Q: What does r2SCAN give for an arsenic dangling bond with three Ga neighbours plus an added F atom, near the interface of a HfO₂ on GaAs(110) stack (d = 0.9 Å into GaAs, measured from interface 1 (HfO₂ on the upper (110) face of GaAs)) (remark: one site in one model; shallow levels aren't counted; a lower structure may be missing; the passivant doesn't stay bonded at the defect; the defect moves or rebonds away from this site)?
A: The stable charge state q for EF anywhere in the GaAs band gap is -2 e.